DFT results

α-quartz SiO2(0001) with 9.7 F per nm², etch step (*O)SiF3 + Cl2(g) → *OCl + SiClF3(g) (Cl2 breaking the last Si-O back bond; once the site has reacted with 1 HF), 1.44 nm² cell / transition-state theory on r²SCAN+rVV10 (remark: this method missed its lab check on barriers; a lower path may exist) / log10 of the gas-surface reaction rate per open site in s⁻¹ at 1 Torr and 25 °C, gas phase as the initial state -41.3 / log10 of the gas-surface reaction rate per open site in s⁻¹ at 1 Torr and 250 °C, gas phase as the initial state -22.7 / log10 of the gas-surface reaction rate per open site in s⁻¹ at 1 Torr and 600 °C, gas phase as the initial state -12.7 / log10 of the rate constant (s⁻¹) from the adsorbed state at 25 °C -35.3 / log10 of the rate constant (s⁻¹) from the adsorbed state at 250 °C -15.3 / log10 of the rate constant (s⁻¹) from the adsorbed state at 600 °C -4.7
hydrogen-passivated Si(100)-2×1 surface with one H bonded to each dimer Si atom, reaction Si-H* + Ge2H6 → Si-GeH3* + GeH4 (ligand exchange on a hydrogen-ended surface; GeH3 = germyl), 1.18 nm² cell / transition-state theory on rev-vdW-DF2//r²SCAN+rVV10 (remark: not checked against measurements) / common logarithm of the reaction rate in s⁻¹ per open site under 1 Torr of reactant gas at 100 °C -22.6 / common logarithm of the reaction rate in s⁻¹ per open site under 1 Torr of reactant gas at 200 °C -17.4 / common logarithm of the reaction rate in s⁻¹ per open site under 1 Torr of reactant gas at 300 °C -14.0 / common logarithm of the reaction rate in s⁻¹ per open site under 1 Torr of reactant gas at 400 °C -11.6 / log10 of the rate constant (s⁻¹) for reaction from the adsorbed state at 100 °C -15.6 / log10 of the rate constant (s⁻¹) for reaction from the adsorbed state at 200 °C -9.6